According to B3LYP-D4/C-PCM, the intermediate in the aqueous cleavage of the In-As bond of In(OH)2(H2O)-AsH2 (a cluster model of InAs) by OH⁻ (4 further explicit waters, etchant at 1 mol/L, hydrolysis; at this point: with the bond broken and no new group other than water on the metal) has an internuclear distance of the scissile In–As bond to the leaving group of 4.595 Å.